Computed values

r2SCAN predicts that a (001)-oriented surface of Cu2Pd (I4/mmm) (slab thickness = 8.9 Å) has a DOS within ~0.2 eV of EF of 0.309 states/eV per atom.
rev-vdW-DF2 gives a sheet of TiCl2 (C2/m) (1 layer) a cleavage energy of 0.25 J/m2.